{"formula": "SrNbNO2", "sg": "#108", "case": "(100) slab, 8.3 Å thick layer", "xc": "PBEsol", "surface energy [J/m2]": 1.22}
{"formula": "Co8Au", "sg": "#139", "case": "(001) slab, 3.5 Å thick layer", "xc": "MACE-MPA-0 (machine-learned potential)", "surface energy [J/m2]": 2.19}
{"formula": "Ca5Mg4Y", "sg": "#123", "case": "(110) slab, 5.5 Å thick layer", "xc": "PBEsol", "remark": "doubtful", "density of states within about 0.2 eV of the Fermi level [states/eV per atom]": 1.085}
{"formula": "CuTiZrS4", "sg": "#74", "case": "neutral Ti vacancy, supercell of 28 atoms", "xc": "r2SCAN", "mean outward shift of the defect site's first shell of neighbours [Å]": 0.091, "largest shift of a host atom [Å]": 0.172}
{"formula": "ScIn", "sg": "#123", "case": "Zr at the Sc position, 1 in every 16 substituted", "xc": "PBEsol", "density of states within about 0.4 eV of the Fermi level [states/eV per atom]": 0.870}
{"formula": "BZrN2Cl", "sg": "#119", "case": "C at the N position, 1 in every 10 substituted", "xc": "PBEsol", "net spin moment of the cell [μB]": 0.999, "largest spin moment on one atom [μB]": 0.302}
{"formula": "HgAsP", "sg": "#156", "case": "(11-20) slab, 5.2 Å thick layer", "xc": "HISS", "theoretical smallest direct gap [eV]": 1.390}
{"formula": "GaAl4Sb5", "sg": "I-4", "case": "neutral Cu interstitial, 30-atom cell", "xc": "PBEsol", "remark": "doubtful", "net spin moment of the cell [μB]": 0.115, "largest spin moment on one atom [μB]": 0.016}
{"formula": "CoNiSn4", "sg": "#166", "case": "(11-20) slab, 6.5 Å thick layer", "xc": "LDA", "remark": "doubtful", "density of states within about 0.2 eV of the Fermi level [states/eV per atom]": 0.768}
{"formula": "PdAu2Cu4Sn5", "sg": "#156", "case": "neutral Sn antisite on the Cu site (site 1 of 4), 36-atom supercell, referenced to the pure elements", "xc": "HSE06", "remark": "doubtful: it includes the strain energy of another functional's geometry", "formation energy [eV]": 1.13}
{"formula": "HfTi2Sb", "sg": "#63", "case": "(001) slab, 7.8 Å thick layer", "xc": "r2SCAN", "surface energy [J/m2]": 1.88}
{"formula": "akimotoite (MgSiO3)", "case": "W at the Si position, 1 in every 8 substituted", "xc": "PBEsol", "substitution energy [eV]": 5.11}
{"formula": "Li3CuCl4", "sg": "#160", "case": "(11-20) slab, 3.8 Å thick layer", "xc": "r2SCAN", "electron affinity [eV]": 2.15}
{"formula": "Ni6Pd2Sn3Sb", "sg": "Pmm2", "xc": "r2SCAN", "density of states within about 0.4 eV of the Fermi level [states/eV per atom]": 0.616, "shear modulus (Hill average) [GPa]": 43.73, "Young's modulus (Hill average) [GPa]": 118.8, "Poisson's ratio (Hill average)": 0.359, "longitudinal speed of sound in a polycrystal [km/s]": 4.699, "transverse speed of sound in a polycrystal [km/s]": 2.206}
{"formula": "PbAt2", "sg": "P63mc", "case": "sheet, 4 layers", "xc": "mBEEF", "electron affinity [eV]": 4.04}
{"formula": "EuNiSi2", "sg": "#63", "xc": "PBEsol+U+SOC", "remark": "not the ground state", "magnetic moment [μB/atom]": 1.74}
{"formula": "HfFeP", "sg": "#62", "case": "(100) slab, 9.3 Å thick layer", "xc": "r2SCAN", "mean distance to the nearest neighbour [Å]": 2.336, "distance between the film's outermost nuclei [Å]": 8.700, "shortest distance between two atoms [Å]": 2.129}
{"formula": "Ba2YAg3Bi4", "sg": "#115", "case": "neutral Ag vacancy (5-fold site), supercell of 30 atoms", "xc": "PBEsol", "density of states within about 0.4 eV of the Fermi level [states/eV per atom]": 0.413}
{"formula": "MgYAu2", "sg": "#194", "case": "(10-10) slab, 12.0 Å thick layer", "xc": "LDA", "remark": "doubtful: it includes the strain energy of another functional's geometry", "surface energy [J/m2]": 1.89}
{"formula": "TiTa2Mo5", "sg": "I4/mmm", "case": "neutral Mo vacancy (next to 8 Mo), 32-atom cell", "xc": "r²SCAN+SOC", "density of states within about 0.4 eV of the Fermi level [states/eV per atom]": 0.857}
{"formula": "FeCo2Se4", "sg": "#12", "xc": "PBEsol", "lattice constant a [Å]": 11.60, "lattice constant b [Å]": 3.512, "lattice constant c [Å]": 6.069, "density [g/cm³]": 7.549, "mean distance to the nearest neighbour [Å]": 2.349, "β of the conventional cell [°]": 119.4}
{"formula": "NaTl2AlF6", "sg": "#225", "case": "neutral Tl antisite on the Al site, 40-atom supercell, referenced to the pure elements", "xc": "r2SCAN", "formation energy [eV]": 8.34}
{"formula": "ordered In0.6Al0.4P0.6Sb0.4", "sg": "#160", "case": "(11-20) slab, 6.3 Å thick layer", "xc": "HSE06", "theoretical smallest direct gap [eV]": 0.937}
{"formula": "CaCo6As4", "sg": "#187", "case": "Pd at the Co position (11-fold site), 1 in every 18 substituted", "xc": "mBEEF", "remark": "doubtful: it includes the strain energy of another functional's geometry", "substitution energy [eV]": -0.08}